crystal  space group  case  theory  remark  ionization potential [eV]
YSiTe3  -  neutral Si-on-Te antisite in a sheet, 40-atom cell  DFT (PBEsol)  -  5.38
Ba2OHI  C2/m  (100) surface, 6.1 Å film  hybrid DFT (HSE06)  -  5.56
Mo4S5Se2Te  -  chlorine replacing selenium (site 2 of 2) in a sheet, 1 in 8  HSEsol  doubtful  4.81
CuIrS2 (copper iridium sulfide)  P21/m, no. 11  (100) surface, 11.8 Å film  hybrid DFT (HSE06)  -  5.87
CaZrV2O8  I-4m2  (100) surface, 3.5 Å film  LDA+U  -  7.14
NaAlSe2 (sodium aluminum selenide)  C2/m, no. 12  (001) surface, 11.3 Å film  DFT (r2SCAN)  -  6.51
InSbS  C2/m, no. 12  nanosheet, 1 layer  rVV10  -  5.47
Pt3Se4Te2  -  vanadium replacing platinum (next to 3 Se and 3 Te) in a sheet, 1 in 9  DFT (r2SCAN)  doubtful  5.10
Ge2O3  -  nanosheet  revTPSS  -  6.03
BeZn4S5 (beryllium zinc sulfide)  R3m, no. 160  (11-20) surface, 7.4 Å film  GAM  -  6.30
wurtzite lithium bromide  P63mc, no. 186  (10-10) surface, 10.7 Å film  DFT-LDA  -  7.48
TlF (thallium fluoride)  -  thin film exposing the (010) face, about 9 Å thick  rVV10  -  5.63
Y2CBr2  R-3m, no. 166  nanosheet, 3 layers  HSEsol+SOC  -  6.17
AgInSTe  Cc, no. 9  (010) surface, 4.3 Å film  DFT (PBEsol)  -  5.63
CdHgZnSe3 (cadmium mercury zinc selenide)  Cm, no. 8  (010) surface, 8.4 Å film  SCAN+rVV10  -  5.81
Mn2GeBr6  C2/m, no. 12  nanosheet, 2 layers  vdW-DF-C09  -  6.01
CsNaHgTe2  I-4m2  (100) surface, 11.9 Å film  DFT-LDA  -  4.39
ordered Ba0.5Ca0.5As  P-6m2, no. 187  (11-20) surface, 14.2 Å film  HISS+SOC  -  3.02
K2MgGeSe4  I-42m, no. 121  (001) surface, 10.0 Å film  DFT (PBEsol)  -  5.19
CaSn2Se3  C2/m  (010) surface, 12.7 Å film  DFT (PBEsol)  -  4.83
SrCaNCl  R3m  (11-20) surface, 7.5 Å film  hybrid DFT (HSE06)  -  3.06
Fr4RbBr5 (francium rubidium bromide)  Immm, no. 71  (100) surface, 7.7 Å film  DFT (PBEsol)  -  5.17
Hf2PtS3Se3  -  neutral sulfur vacancy (site 2 of 3) in a sheet, 27-atom cell  optB86b-vdW  -  5.78
ZrSe2I2  -  nanosheet  DFT-LDA  -  6.00
RbSbF3Br  P-1, no. 2  (010) surface, 13.6 Å film  hybrid DFT (HSE06)  -  6.58
YInI6  -  neutral Y vacancy in a sheet, 32-atom cell  DFT (PBEsol)  -  6.15
In2SSeTe  -  sheet  hybrid DFT (HSE06)  doubtful  5.46
K3H2F  Immm  (100) surface, 5.8 Å film  DFT (r2SCAN)  -  3.62
NaRhS2  P-3m1  (11-20) surface, 10.8 Å film  r2SCAN+rVV10  -  4.82
Mg2Zn3S4Se  Imm2, no. 44  (010) surface, 7.8 Å film  HISS  -  7.03
Cs2CaF4 (cesium calcium fluoride)  I4/mmm, no. 139  (001) surface, 7.4 Å film  r2SCAN+SOC  -  6.28
LiAgMoO4 (lithium silver molybdenum oxide)  I-4, no. 82  (100) surface, 10.1 Å film  r2SCAN+rVV10  -  7.10